Simulation summary

crystal & space group & system & functional & remark & result \\
\hline
an O vacancy holding one H in amorphous InGaZnO4 & - & charge +1, with H bonded to Ga at 1.70 Å, In at 2.00 Å, and 2.57 Å from the nearest O & r²SCAN & a learned potential made the glass; this method's wavenumbers just missed their lab check & top harmonic frequency among the H vibrations 1372 cm^-1; Bader charge on H -0.47 e \\
baddeleyite-type HfO2 & - & tungsten substitutional on hafnium, charge +1, spin 1/2, about C1 symmetry, nucleus: Hf with 7 O at 2.04 to 2.23 Å, 3.42 Å from the atom with the most spin & PBEsol on HSE06 geometries & hardly checked against measurements for such a metal; the isotropic part lacks core polarization & ¹⁷⁷Hf Fermi contact hyperfine interaction 30.6 MHz; axial hyperfine constant b of hafnium-177 with A∥ = a + 2b 1.13 MHz \\
Si2N2O in non-crystalline form & - & reaction Si-O + NH3 → Si-NH2 + H-O of one molecule with one Si-O bond, one bond selected for low ETS, r = 1.63 Å, θ(Si–O–Si) = 122°, nearest neighbors of attacked Si: 3 O and 1 N, of leaving O: 2 Si & PBE0-D3(BJ) on r2SCAN+rVV10 geometries & not checked against measurements; a learned potential made the glass & ΔE(free molecule + empty glass → pre-reaction complex) -1.03 eV \\
wurtzite GaN & P6_3mc & nickel interstitial defect, lowest formation energy configuration for each q & DD-r2SCAN & not checked against measurements & lowest diagonal component of the elastic dipole tensor in its principal axes, for charge state +1 and a Fermi level at the valence band edge (positive if it swells the crystal) 12.5 eV; elastic dipole P_mid (intermediate eigenvalue, positive for outward expansion of the crystal), charge +1, EF = VBM 13.8 eV; highest principal component of the elastic dipole tensor, P_max (charge state +1, Fermi level at the valence band maximum, positive for expansion of the host) 16.6 eV \\
Rh & Fm-3m & free-standing 1.76 nm thick (111) film, 8 atomic layers, with 8 F atoms/nm² adsorbed in an ordered layer on the top face & r²SCAN & this method missed its lab check on elements' work functions & (Φ_top + Φ_bottom)/2 5.99 eV \\
Si(100)-(2×1)-H with singly H-terminated dimer atoms & - & reaction Si-H* + MoOCl4 → Si-MoOCl3* + HCl (ligand exchange on a hydrogen-ended surface), 1.18 nm² supercell & r2SCAN+rVV10 & a more strongly bound state lies off this path & ZPE correction to the activation barrier, relative to the adsorbed state -0.07 eV; zero-point energy correction to the adsorption energy before reaction 0.00 eV \\
Nb5Ge3 & I4/mcm & r2SCAN structure & LAK + Boltzmann transport with a constant mean free path & the same calculation in r2SCAN missed its lab check & Hall carrier density at 295 K from the absolute value of the average Hall coefficient 2.07 ×10²² cm⁻³; μH/λ at 295 K (mean free path λ in nm) 1.31 cm²/(V s) \\
Ia-3 In2O3 with 9.5×10²⁰ Ta atoms/cm³ occupying 3.12% of the In positions & - & dopants: neutral and periodic, site neighbors: 6 O, lattice: undoped r2SCAN, site symmetry: 2, SOC: off & HSE06 on r2SCAN geometries & this method missed its lab check; another form is close in energy, and other methods may prefer it & theoretical change in the gap between the host-like VBM and CBM on doping -0.113 eV \\
clean W(110) & - & C atom (in CO; bonded to O, and to 3 W of the surface) of the adsorbed product of the step Ru(dmbd)(CO)3 → Ru(dmbd)(CO)2* + CO* (dmbd = 2,3-dimethylbutadiene), θ = 0.88 nm⁻² & RPBE ΔSCF on r2SCAN+rVV10 geometries & not checked against measurements; the product may have lower forms & C 1s core-level shift (work function of the adsorbate-free surface added) with respect to C bound to O and Ru in gaseous Ru(dmbd)(CO)3 -3.26 eV \\
hydrogenated amorphous silicon nitride (a-SiN:H, 20 at.% H, Si44N62H26 supercell) & - & one N2 molecule, lowest-energy solute site in one amorphous cell, centred 3.15 Å from the nearest atom of the solute-free host, minimum solute–host separation r(N–H) = 2.59 Å & PBE0-D3(BJ) on r2SCAN+rVV10 geometries & not checked against measurements; the glass is a bond-switching model; for the intact gas, which may also react with the glass & insertion energy (from the gas phase, negative when bound) -0.40 eV \\
Σ33 [1-10](441) symmetric tilt CSL boundary in BCC Mo & - & - & r²SCAN & - & largest interstitial site radius, taken to the nearest atomic centre rather than the atom's surface 2.12 Å \\
amorphous SiO2 with 4.1 OH per nm² & - & reaction O-H* + PH3 → O-PH2* + H2, 1.45 nm² cell, gas at 10 Pa & transition-state theory on optB88-vdW//r2SCAN+rVV10 & r2SCAN+rVV10 missed its lab check on sticking probabilities; one patch of a glass that a learned potential made; the slab has a lower form & Arrhenius activation energy of the reaction from the adsorbed state at 250 °C 2.76 eV; log10 of the forward rate constant from the adsorbed state (s⁻¹) at 250 °C -15.6; lg(k_rev/s⁻¹), T = 250 °C -12.6; log10 of the reactive uptake coefficient at 250 °C -26.1 \\
NH2* → NH* + H* on the Si-terminated CoSi2(111) surface & - & - & RPBE//rev-vdW-DF2 & not checked against measurements & reaction energy at infinite separation of the adsorbed species 0.80 eV \\
D023 Al3Zr & - & D0₂₃ structure & GGA-PBEsol & not checked against measurements & a-axis Drude plasma energy squared 22.5 eV²; squared Drude plasma frequency (ħω_p)² along c 11.7 eV² \\
a-In–Ga–Zn–O with cation ratio In:Ga:Zn = 3:1:2 & - & Zn atom (neighbours O at 1.94, 2.01, 2.02 and 2.15 Å; nearest metal In at 3.02 Å; 2.1 Å from the defect) at an O vacancy (charge +1; the missing O was bonded to 1 In, 2 Ga and 1 Zn; nearest metals In at 1.8 Å, Ga at 2.1 Å, Zn at 2.1 Å, Ga at 2.2 Å and In at 3.8 Å) & HSE06 on r2SCAN geometries & a learned potential made the glass; it may ionize in a larger cell; this form is never the stable one in HSE06 & s-channel spin population in the atom's projector augmented-wave sphere 0.004 electrons; α minus β p-electron population in the atom's PAW sphere 0.002 electrons; d spin density integrated over the atom's PAW sphere 0.003 electrons \\
m-ZrO2 & - & triply coordinated oxygen position & r²SCAN & - & nearest-neighbor O–O distance 2.55 Å; O–O bond-stretching force constant k (closest O atom) 4.5 eV/Å²; pair distance r(O–O) for the 2nd closest O atom 2.59 Å; O–O bond-stretching force constant k (2nd closest O atom) 4.3 eV/Å² \\
gas-phase dissociative ionization e⁻ + MoCp2(OMe) → MoCp(OMe) + Cp⁺ + 2 e⁻ & - & - & ωB97M-V//ωB97X-D3(BJ) & not checked against measurements & thermochemical threshold Eth(0 K) 11.55 eV \\
Si dangling bond (backed by two Ge and one Si) with added Cl near the interface of HfO2/SiO2 on Si0.75Ge0.25(001) strained to Si & - & Si0.75Ge0.25 side of interface 4, the lower (001) face of Si0.75Ge0.25 against SiO2, 0.6 Å in & HSE & one site in one model; shallow levels aren't counted; a lower structure may be missing & lowest-energy charge state over the entire Si0.75Ge0.25 bandgap 0.00 e \\
dissociation of adsorbed CH2C to adsorbed CH2 and C on the Al termination of γ-TiAl(110) & - & - & rev-vdW-DF2 & - & breaking C–C bond length in the transition state 2.21 Å; modulus of the imaginary harmonic frequency of the transition structure on a rigid slab 373 cm^-1; transition-state net Bader charge of the adsorbate -2.94 e; ZPE(TS) − ZPE(reactant state) -0.07 eV \\
a shorted capacitor of wurtzite GaN (0001) between N-ended TiN(111) electrodes & - & 8 cation planes thick, rock-salt TiN strained to fit the film, abrupt single-domain model & r2SCAN+rVV10 & the same calculation in HSE06 missed its lab check; the electrode is strained by up to 6.6%; an electrode reconstructed; sensitive to the k-mesh; in GaN, electron barriers came out too high and hole barriers too low & electron barrier height for polarization directed away from the interface 1.08 eV; Φn (P pointing toward the interface) 0.98 eV; hole barrier height for polarization directed away from the interface 1.25 eV; p-type Schottky barrier with polarisation pointing towards the interface 1.36 eV \\
splitting of chemisorbed C2H5 into adsorbed CH3CH and a hydrogen adatom on Al-terminated θ-CuAl2(001) & - & - & optB88-vdW//rev-vdW-DF2 & not checked against measurements & reaction energy at infinite separation of the adsorbed species 0.05 eV \\
fluorine segregated at the Ir(111)∥TiN(001) coincidence interface & - & 1.02 nm² of interface per solute atom, surface cell ratio 16:11, relative rotation 4.3°, residual TiN strain 3.6% / 0.3% & r²SCAN & this method missed its lab check; an idealized interface, with no sites tried inside the TiN & solute-induced change in the work of separation per solute atom in the Rice-Wang model, solute on the Ir side after fracture (negative = embrittling) -1.68 eV; change in the Griffith work of interfacial separation due to the solute (solute on the Ir fracture surface) -0.26 J/m2 \\
Zn–Ba pair (neutral atoms, isolated) & - & lowest electronic state found, relative to the separated-atom limit & scalar-relativistic r2SCAN & not checked against measurements & E_int at R = 2.2 Å 2.178 eV; E_int at R = 2.4 Å 1.139 eV; E_int at R = 2.6 Å 0.576 eV; E_int at R = 2.8 Å 0.192 eV; E_int at R = 3 Å 0.019 eV; E_int at R = 3.25 Å -0.025 eV \\
restructured a-Al2O3 with F after adsorption of 3.6 HF molecules per nm² & - & 1.11 nm² supercell & RPBE//r2SCAN+rVV10 & a rebuilt layer, which a real surface needn't reach; one patch of a glass that a learned potential made & vacuum level shift relative to the unmodified surface, referenced to the electrostatic potential deep in the slab -0.12 eV \\